When GeHfO8Ti2 (space group Pmm2, no. 25) is calculated with DFT (r2SCAN), the ΔEf is -2.89 eV per atom.
When O4SiTi (space group Pmma, no. 51) is calculated with SevenNet-l3i5 (machine-learned potential), the compression modulus is 108 GPa.
When Ge4IrPd2Pt (space group Pm, no. 6) is calculated with MACE-MPA-0 (machine-learned potential), the ΔEf is -0.44 eV per atom.
We ran revTPSS on ordered MnS0.5Te0.5 (space group R3m, no. 160) and found that its DOS within ~0.2 eV of EF is 0.362 states/eV per atom, its mean Fermi speed is 1.904 10⁵ m/s, its spin polarization near the Fermi level is -45.58 % and its maximum local spin moment is 4.369 Bohr magnetons.